| Compound | Symmetry | Case | Functional | Result |
|---|---|---|---|---|
| NaBaScCl6 | P-31c | - | r2SCAN+rVV10 | average volume of sodium atoms by Bader partitioning 8.8 Å³; average volume of barium atoms by Bader partitioning 28.2 Å³; average volume of scandium atoms by Bader partitioning 9.6 Å³; average volume of chlorine atoms by Bader partitioning 34.8 Å³ |
| YRh3C | Pm-3m, cubic | - | DFT (r2SCAN) | yttrium 4d occupation number per atom 1.9; barycentre of the filled part of the Y 4d band referenced to the Fermi energy -3.26 eV; rhodium 4d occupation number per atom 8.1; barycentre of the filled part of the Rh 4d band referenced to the Fermi energy -2.96 eV; carbon 2p occupation number per atom 3.1; barycentre of the filled part of the C 2p band referenced to the Fermi energy -5.94 eV |
| Mg4SnGe | P4/mmm, tetragonal | - | r2SCAN shifted to the HSE06 gap | calculated absorption threshold measured from the band-gap energy 1.30 eV; direct absorption onset at α = 10 μm⁻¹ 2.14 eV; α_direct at λ = 589 nm 9.7 per μm; limiting efficiency of a 0.5-micrometre-thick solar cell based on the direct absorption spectrum 2.6 % |
| LuNi4Au | F-43m, cubic | Mössbauer signal from 197Au nuclei | DFT (r2SCAN) | Au Mössbauer ΔE_Q 0.00 mm/s |
| GaAl5 | P-3m1, trigonal | - | DFT (r2SCAN) | 400–700 nm absorption cross section per volume of a sphere in water in the small-particle limit 2.5 μm²/μm³; 700–1350 nm absorption cross section per volume of a sphere in water in the small-particle limit 0.87 μm²/μm³ |
| Ti4GaAsN2 | P-6m2 | - | DFT (r2SCAN) | elastic tensor component C11 292 GPa; elastic tensor component C12 98.9 GPa; elastic tensor component C13 114 GPa; elastic tensor component C33 326 GPa; elastic tensor component C44 138 GPa |
| Ba2SrCa3Te6 | C2/m, monoclinic | - | r2SCAN+rVV10 | size of the Sr NMR quadrupolar coupling C_Q 5.28 MHz; highest pure quadrupole resonance frequency of strontium 0.867 MHz |
| CsYbS2 | R-3m, rhombohedral | - | hybrid DFT (HSE06) | max. abs. magnetic moment per Yb atom (within atomic spheres) 0.97 Bohr magnetons |
| La2CuAg2 | Amm2, orthorhombic | - | DFT (r2SCAN) | PDOS(E_F) of lanthanum 5d orbitals per eV per atom of La 1.03; PDOS(E_F) of lanthanum 4f orbitals per eV per atom of La 0.12; PDOS(E_F) of copper 3d orbitals per eV per atom of Cu 0.061; PDOS(E_F) of silver 4d orbitals per eV per atom of Ag 0.045 |
| Ca2Cu6P5 | I4/mmm | - | DFT (r2SCAN) | interband ε_2 at 0.5 eV 35; interband ε_2 at 0.75 eV 10; interband ε_2 at 1 eV 5.0; interband ε_2 at 1.25 eV 7.6; interband ε_2 at 1.5 eV 11; interband ε_2 at 2 eV 11 |
| CaY4 | I4/m, tetragonal | - | DFT (r2SCAN) | net magnetic moment μ 0.00 μB/atom |
| CaYGa2Al2 | P-3m1, trigonal | - | DFT (r2SCAN) | N(E_F) 0.32 per eV per atom |
| Eu2(SO4)3 | R-3c, rhombohedral | - | DFT (r2SCAN) | effective mass of holes in the a–b plane 11 mₑ; hole effective mass along the c axis 8.8 mₑ |
| CsRuSe2 | C2/c, monoclinic | - | r2SCAN+rVV10 | principal EFG component V_zz at the Cs site -3.18 ×10²¹ V/m²; EFG asymmetry parameter η at the Cs site 0.01; size of the Cs NMR quadrupolar coupling C_Q 0.264 MHz; highest pure quadrupole resonance frequency of cesium 0.057 MHz; principal EFG component V_zz at the Ru site -12.3 ×10²¹ V/m²; EFG asymmetry parameter η at the Ru site 0.07 |
| KScO2 | R-3m, rhombohedral | - | DFT (r2SCAN) | B_0 109 GPa |
| RbSr4(BO3)3 | Ama2, orthorhombic | - | DFT (r2SCAN) | hole mass along the a-axis 5.0 mₑ; hole effective mass along the c axis 11 mₑ; hole effective mass along the b axis 31 mₑ |